Simulation summary

the YGa2(10-11) surface [No. 191] was studied in PBE, where its specific surface energy equals 0.98 J m⁻².
Within r2SCAN, aluminum-doped 4H-SiC with a doping concentration of 10^19.4 cm⁻³, grown at 2200 °C, an anion share of 0.9 and a hydrogen pressure of 10^−1 bar (remark: hydrogen from H2 or its compound with the anion, whichever gives it the lower chemical potential) is found to have a log10 of the p-type carrier density in 1/cm³ of 18.64, an acceptor energy level of 0.160 eV and a supersaturation (μ − μ_sat) of -1.18 eV.
Within RPBE, the (111) surface of FeSb [Cmcm] is found to have a DFT-RPBE adsorption energy E_ads of H of 0.17 eV, a DFT-RPBE adsorption energy E_ads of O of 0.94 eV and a ΔE_H* − ΔE_O* (RPBE) of -0.76 eV.
Within HSE06, ordered BeTe0.75Se0.25 [No. 31] is found to have a calculated band gap of 3.07 eV.
NbO2Br [Ama2] was studied in r2SCAN+rVV10, where its total magnetic moment per atom equals 0.00 Bohr magnetons per atom.
Cu3NbTe2S2 [No. 35] was studied in r2SCAN+rVV10, where its calculated density equals 5.47 g/cm3, its decomposition energy ΔE_d (compound minus competing phases) equals 39 meV per atom and its cohesive energy per atom equals 4.30 eV atom⁻¹.
Within r2SCAN+rVV10, the ψ-Au3In2(0001) surface is found to have a specific surface energy of 0.87 J m⁻².
Within PBE, RbTh4As5 [R-3m] is found to have a calculated density of 7.70 g/cm3, a cohesive energy per atom of 5.28 eV atom⁻¹ and a Fermi-level density of states of 0.38 per eV per atom.
Within r2SCAN, the ZrPt5Al2(112) surface [No. 123] is found to have a vacuum work function of 4.87 eV.
Within PBEsol+U, a hole in rutile SnO2 under strains of −1% and 0% is found to have a self-trapping energy of 0.920 eV, a hopping barrier of 0.478 eV and an optical ionization energy of 2.40 eV.
Within PBE, the (103) surface of TlNi2S2 [I4/mmm] (no spin) is found to have a specific surface energy of 0.24 J m⁻².
Within r2SCAN, Th27As2O51 [No. 119] is found to have a total magnetic moment per atom of 0.00 Bohr magnetons per atom.